Compound; Symmetry; Case; Theory; Remark; Result
monoclinic ordered Ba2AuAs0.5P0.5; P2/m; neutral V_As center, 32-atom cell; r2SCAN+D3(BJ)-ATM; doubtful; "total spin magnetic moment of the cell 0.328 μB; max. atomic spin moment ms 0.027 μB"
orthorhombic SnBr2; Pnma; neutral V_Br center (2-fold site), 24-atom cell; DFT (LDA); -; "total spin magnetic moment of the cell 1 μB; max. atomic spin moment ms 0.118 μB"
tetragonal Mn3B2; P4/mbm; neutral V_B center, 40-atom cell; DFT (PBEsol); doubtful; total spin magnetic moment of the cell 28.49 μB
hexagonal Co5Ca; P6/mmm; La_Ca center, 1 in 6; BEEF-vdW; doubtful; total spin magnetic moment of the cell 46.57 μB
trigonal In3PSb2; P3m1; Sn_P center (site 2 of 2), 1 in 6; vdW-DF; doubtful: the moment doesn't fit the electron count, so bands are partly filled on this k-mesh; "total spin magnetic moment of the cell 0.587 μB; max. atomic spin moment ms 0.101 μB"
Ba2P7I; P21/m; Se substituting for P (site 5 of 5), 1 in 28; AM05; -; "total spin magnetic moment of the cell 1 μB; max. atomic spin moment ms 0.314 μB"
cubic Pd3V; Pm-3m; Mg_Pd center, 1 in 24; DFT (LDA); doubtful; total spin magnetic moment of the cell 11.79 μB
orthorhombic Fe2BiScO6; Amm2; neutral Sc_Fe center, 30-atom cell; DFT (PBEsol); not the ground state; "total spin magnetic moment of the cell 25 μB; max. atomic spin moment ms 3.637 μB"
trigonal ordered W0.75Mo0.25SSe0.5Te0.5; P3m1; neutral V_Mo center, 48-atom cell; SCAN+rVV10; doubtful: the moment doesn't fit the electron count, so bands are partly filled on this k-mesh; "total spin magnetic moment of the cell 1.599 μB; max. atomic spin moment ms 0.345 μB"
monoclinic NbRbOBr4; C2; Ba_Rb center, 1 in 4; DFT (LDA); -; "total spin magnetic moment of the cell 0.957 μB; max. atomic spin moment ms 0.358 μB"
orthorhombic SnCd2MgO4; Amm2; neutral Mg_i center, 32-atom cell; rVV10; doubtful; "total spin magnetic moment of the cell 0.222 μB; max. atomic spin moment ms 0.015 μB"
rhombohedral CoBaSe2O8; R-3; neutral F_i center, 36-atom cell; DFT (r2SCAN); -; "total spin magnetic moment of the cell 10 μB; max. atomic spin moment ms 2.895 μB"
trigonal VSrNaF6; P312; neutral Na_i center, 27-atom cell; SOGGA; -; "total spin magnetic moment of the cell 7 μB; max. atomic spin moment ms 2.134 μB"
Ruddlesden–Popper Mn2Ca3O7; Cmc21; Al_Mn center, 25% Al; DFT (PBEsol); not the ground state; "total spin magnetic moment of the cell 8 μB; max. atomic spin moment ms 2.345 μB"
anti-ReO3 Cu3N; -; Mo_Cu center, 1 in 24; r2SCAN+rVV10; doubtful: the moment doesn't fit the electron count, so bands are partly filled on this k-mesh; "total spin magnetic moment of the cell 1.148 μB; max. atomic spin moment ms 0.570 μB"
trigonal ZrSSe; P3m1; As_Se center (site 4 of 4), 25% As; rSCAN; doubtful; "total spin magnetic moment of the cell 0.093 μB; max. atomic spin moment ms 0.031 μB"
orthorhombic NiSeO4; Cmcm; S_Se center, 1 in 6; DFT (r2SCAN); -; "total spin magnetic moment of the cell 12 μB; max. atomic spin moment ms 1.713 μB"
zincblende AlAs; -; neutral V_As center, 54-atom cell; mBJ; doubtful: the moment doesn't fit the electron count, so bands are partly filled on this k-mesh; "total spin magnetic moment of the cell 0.750 μB; max. atomic spin moment ms 0.030 μB"
tetragonal W2NbVO10; P4mm; neutral Vac_O center (next to 1 V and 1 W), 28-atom cell; DFT (r2SCAN); doubtful: the moment doesn't fit the electron count, so bands are partly filled on this k-mesh; "total spin magnetic moment of the cell 2.293 μB; max. atomic spin moment ms 1.753 μB"
monoclinic AlSCl; P21/m; neutral S_Cl center, 48-atom cell; r2SCAN+D3(BJ)-ATM; -; "total spin magnetic moment of the cell 1 μB; max. atomic spin moment ms 0.555 μB"
cubic V2HfO7; Pa-3; Lu_Hf center, 1 in 4; TASK; -; "total spin magnetic moment of the cell 1 μB; max. atomic spin moment ms 0.065 μB"
monoclinic GaTe; -; Hg_Ga center (site 1 of 3), 5.56% Hg; rVV10; doubtful; "total spin magnetic moment of the cell 0.136 μB; max. atomic spin moment ms 0.015 μB"
monoclinic ordered Ga0.5Al0.5As0.875Sb0.125; Cm; Ge_Al center (site 4 of 4), 1 in 8; DFT (r2SCAN); doubtful; "total spin magnetic moment of the cell 0.111 μB; max. atomic spin moment ms 0.018 μB"
Pb7SnS8; P4/mmm; neutral S-on-Pb antisite (site 4 of 4), 32-atom cell; DFT (LDA); doubtful: the cell's symmetry or starting geometry may have kept it from a lower structure; "total spin magnetic moment of the cell 0.000 μB; max. atomic spin moment ms 0.000 μB"
Mg2CdSe3; Cc; P substituting for Se (site 2 of 3), 1 in 18; r2SCAN+rVV10; -; "total spin magnetic moment of the cell 1 μB; max. atomic spin moment ms 0.451 μB"
hexagonal Zn2CdS3; P63mc; Al_Zn center (site 2 of 2), 1 in 16; hybrid DFT (HSE06); doubtful; "total spin magnetic moment of the cell 0.000 μB; max. atomic spin moment ms 0.000 μB"
h-Al2Ti; -; Al-site vanadium (site 1 of 3), 1 in 24; DFT (PBEsol); doubtful; total spin magnetic moment of the cell 0.186 μB
Ti3MnFe2; P4/mmm; neutral Mn-on-Fe antisite, 24-atom cell; DFT (r2SCAN); doubtful: a reported test of magnetic order or of stability may not show what is said of it; total spin magnetic moment of the cell 3.552 μB
tetragonal Al2BeSiN4; I-42m; Zn_Al center, 1 in 16; DFT (PBEsol); -; "total spin magnetic moment of the cell 1 μB; max. atomic spin moment ms 0.112 μB"
rhombohedral AlRbC2O6; R-3; Cd_Al center, 1 in 4; HLE17; -; "total spin magnetic moment of the cell 1 μB; max. atomic spin moment ms 0.076 μB"
beta-HCoO2; -; neutral V_H center, 64-atom cell; hybrid DFT (HSE06); -; total spin magnetic moment of the cell 1 μB
monoclinic Li2NaH3N2; Pm; C_N center (4-fold site), 1 in 8; DFT (PBEsol); -; "total spin magnetic moment of the cell 1 μB; max. atomic spin moment ms 0.161 μB"